Calculations on the (110) surface of Ta3Li6Cl13 (space group #225) with r²SCAN yield a surface energy σ of 0.15 J m⁻².
Calculations on the (100) surface of Cu2Sb-type AlMnGe with PBEsol yield a surface energy σ of 1.65 J m⁻².
Calculations on the (10-10) surface of SnPbMn6 (space group #187) with r²SCAN yield a surface energy σ of 0.79 J m⁻².
With r²SCAN, we obtain for the (121) surface of LiTaNb2N4 (space group Pnnm) a surface energy σ of 2.22 J m⁻².
With r²SCAN, we obtain for the (011) surface of Ir4As3 (space group Pnma) a surface energy σ of 1.04 J m⁻².
Calculations on the (100) surface of Be2PtB2 (space group #41) with r²SCAN yield a surface energy σ of 1.94 J m⁻².
Calculations on the (110) surface of ScBP2 (space group #122) with r²SCAN yield a surface energy σ of 0.73 J m⁻².
Calculations on the (210) surface of Rh2O3(II)-type Al2O3 with r²SCAN yield a surface energy σ of 1.75 J m⁻². In the lab, Al2O3 (phase not stated) shows a mean surface energy of 0.905 J/m² (face).
Calculations on the (11-20) surface of MnCa2BaPHF4 (space group #160) with r²SCAN yield a surface energy σ of 0.61 J m⁻².
With r²SCAN, we obtain for the (001) surface of SnZnLi14 (space group #123) a surface energy σ of 0.45 J m⁻².
Calculations on the (11-20) surface of CrSeI (space group #156) with r²SCAN+rVV10 yield a surface energy σ of 0.68 J m⁻².
With r²SCAN, we obtain for the (001) surface of Ni5SrP3 (space group #63) (spin-paired calculation) a surface energy σ of 1.43 J m⁻².
Calculations on the (10-12) surface of Cu3P (space group P63cm) with r²SCAN+rVV10 yield a surface energy σ of 1.24 J m⁻².
With r²SCAN, we obtain for the (301) surface of BiLa4O4I (space group #65) a surface energy σ of 0.79 J m⁻².
With r²SCAN, we obtain for the (211) surface of MnW3Si8 (space group #123) a surface energy σ of 2.18 J m⁻².
Calculations on the (001) surface of Zr2ZnN (space group Cmcm) with r²SCAN yield a surface energy σ of 1.71 J m⁻².
With r²SCAN+rVV10, we obtain for the (21-30) surface of Sn4GaSb (space group #186) a surface energy σ of 0.68 J m⁻².
Calculations on the (110) surface of Mg2(CH2O2N)(BO3) (space group #40) with r²SCAN+rVV10 yield a surface energy σ of 0.63 J m⁻².
Calculations on the (101) surface of WHfSi (space group #62) with r²SCAN yield a surface energy σ of 2.56 J m⁻².
Calculations on the (101) surface of CuBS2 (space group #21) with r²SCAN yield a surface energy σ of 0.28 J m⁻².
Calculations on the (10-11) surface of RbBC8 (space group #189) with r²SCAN+rVV10 yield a surface energy σ of 1.30 J m⁻².
With r²SCAN, we obtain for the (10-11) surface of Mg3Sb2 (space group P-3m1) a surface energy σ of 0.57 J m⁻².
Calculations on the (111) surface of ZnGe2(NH3)2(CH3)2SeS3 (space group #1) with r²SCAN yield a surface energy σ of 0.16 J m⁻².
Calculations on the (311) surface of ordered Ba0.25Sr0.75AgBi (space group #12) with r²SCAN+rVV10 yield a surface energy σ of 0.74 J m⁻².
With r²SCAN, we obtain for the (010) surface of Ti7Ca8SiO24 (space group #2) a surface energy σ of 1.25 J m⁻².
Calculations on the (100) surface of Zn4Ge5As6Te (space group #216) with r²SCAN yield a surface energy σ of 0.77 J m⁻².
Calculations on the (30-1) surface of Sn2Ge (space group #12) with r²SCAN yield a surface energy σ of 0.82 J m⁻².
Calculations on the (11-1) surface of BeSc2SiO6 (space group P21/c) with r²SCAN (remark: perhaps lowered by a distortion) yield a surface energy σ of 1.09 J m⁻².
With r²SCAN+rVV10, we obtain for the (0001) surface of InBi2NaSe4 (space group #166) a surface energy σ of 0.30 J m⁻².
Calculations on the (111) surface of GaPt2CoFe4 (space group #123) with r²SCAN yield a surface energy σ of 2.08 J m⁻².
With r²SCAN, we obtain for the (11-22) surface of ordered NiSe0.25S0.75 (space group #187) (remark: may be polar) a surface energy σ of 0.86 J m⁻².
Calculations on the (101) surface of RuFeMn2 (space group #123) with r²SCAN yield a surface energy σ of 2.29 J m⁻².